A (001) surface slab of Cu3Al2 (film thickness ca. 10 Å, Miller indices {103} referred to the underlying tetragonal lattice) was studied in r2SCAN, where its DOS within ~0.2 eV of EF equals 0.300 states/eV per atom.

the PbSiGe2 (11-20) surface (P3m1) (10.6 Å thick film) was studied in r²SCAN+SOC (remark: doubtful: it includes the strain energy of another functional's geometry), where its surface energy γ equals 0.75 J m⁻².

titanium monoselenide (Pnma) was studied in PBE, where its computed electronic band gap equals 0.00 eV.

Within rev-vdW-DF2, the t-hafnium oxide (100) surface (5.4 Å thick film) is found to have an E_vac − E_VBM of 4.91 eV.

A neutral vacancy on the aluminum sublattice in wurtzite aluminum arsenide (simulation box of 72 atoms) was studied in HSEsol (remark: doubtful), where its total spin magnetic moment of the cell equals 3 Bohr magnetons.

HfCd (P4/nmm) was studied in PBE (remark: doubtful: it includes the strain energy of another functional's geometry), where its formation enthalpy equals -0.06 eV per atom.

Within PBEsol, chlorine at the oxygen position (next to 1 Ta and 2 W) in TaWO4 (Cmmm) (doped with 12.5% chlorine) is found to have an average distance from the dopant site to its 3 nearest neighbors of 2.424 angstrom.

Within PBEsol, gallium at the zinc position in Zn4SeS3 (P-43m) (on 1 of 16 sublattice sites) is found to have a total spin magnetic moment of the cell of 0.926 Bohr magnetons and a largest on-site spin moment of 0.175 Bohr magnetons.

Within PET-OMat-S (machine-learned potential), the PtNi2 (001) surface (Immm) (11.6 Å thick film) is found to have a surface energy γ of 2.03 J m⁻².

CoPdGe2 (P2_1) was studied in PBEsol, where its DOS within ~0.2 eV of EF equals 0.504 states/eV per atom.

A neutral Co vacancy in V2CoNiSi2 (P-4m2) (24-atom cell) was studied in PBE, where its total spin magnetic moment of the cell equals 0.000 Bohr magnetons and its largest on-site spin moment equals 0.000 Bohr magnetons.

A neutral vacancy on the titanium sublattice in rutile (titanium dioxide) (simulation box of 24 atoms) was studied in PBEsol, where its total spin magnetic moment of the cell equals 3.999 Bohr magnetons and its largest on-site spin moment equals 0.792 Bohr magnetons.

the titanium monosilicide (010) surface (Cmmm) (4.1 Å thick film) was studied in PBEsol, where its work function equals 3.69 eV.

Within PBEsol, niobium phosphide (I4_1md) is found to have a lattice parameter a of 3.319 angstrom and a length of lattice vector c of 11.28 angstrom. In the lab, NbP (I41md) shows a = 3.34, c = 11.408 Å (β).

Within PET-MAD-S 1.6+D3(BJ) (machine-learned potential), BiSbSeTe2 (R3m) is found to have a polycrystalline shear modulus in the Voigt-Reuss-Hill approximation of 19.40 GPa, a Young's modulus E in the Hill approximation of 48.52 GPa, a single-crystal elastic constant C11 of 68.28 GPa, a single-crystal elastic constant C12 of 20.34 GPa, a single-crystal elastic constant C13 of 19.82 GPa and a single-crystal elastic constant C33 of 42.58 GPa.

Within PBEsol, Mg2Cd2HgS5 (R3m) is found to have a directionally averaged hole effective mass (harmonic mean) of 0.340 m_e, a polycrystalline shear modulus in the Voigt-Reuss-Hill approximation of 17.17 GPa, a Young's modulus E in the Hill approximation of 47.02 GPa, a single-crystal elastic constant C11 of 89.05 GPa and a single-crystal elastic constant C12 of 48.65 GPa.

the GeSi3C (010) surface (Cm) (7.1 Å thick film) was studied in PBEsol, where its surface energy γ equals 1.35 J m⁻².

ZnInGaTe4 (I-4) was studied in r²SCAN+rVV10, where its computed electronic band gap equals 1.37 eV.

Within PBE, a neutral Sn vacancy in Sn (Fm-3m) (27-atom cell, from the pure elements) (remark: doubtful) is found to have an E_form of 0.24 eV. In experiments on Sn (I41/amd), the vacancy formation energy is 0.51 eV (single-vacancy assignment uncertain).

Within PET-OMAD-S (machine-learned potential), the zirconium nitride (10-10) surface (P6_3/mmc) (11.0 Å thick film) is found to have a surface energy γ of 1.72 J m⁻².

Within rev-vdW-DF2, tantalum at the molybdenum position in 2H-molybdenum diselenide (+3.6% biaxial strain in the (0001) plane, 1/8 doping) is found to have a lattice parameter a of 3.396 angstrom, a length of lattice vector c of 12.77 angstrom, an average distance from the dopant site to its 6 nearest neighbors of 2.587 angstrom and a ΔV/V (per-atom volumes) of -0.529 %.

Within PBEsol, the (110) surface of RhNiAl2 (P4/mmm) (6.2 Å film) is found to have a DOS within ~0.2 eV of EF of 0.511 states/eV per atom.

WSSe (R3m) was studied in PBE+D3(BJ), where its lattice parameter a equals 3.219 angstrom, its length of lattice vector c equals 18.56 angstrom, its density equals 8.822 g/cc, its average nearest-neighbor distance equals 2.451 angstrom and its average layer-to-layer distance equals 6.185 angstrom.

Within PW91, nitrogen at the oxygen position in silver plumbite (C2/c) (doped with 25% nitrogen) (remark: doubtful: the moment doesn't fit the electron count, so bands are partly filled on this k-mesh) is found to have a total spin magnetic moment of the cell of 0.811 Bohr magnetons and a largest on-site spin moment of 0.389 Bohr magnetons.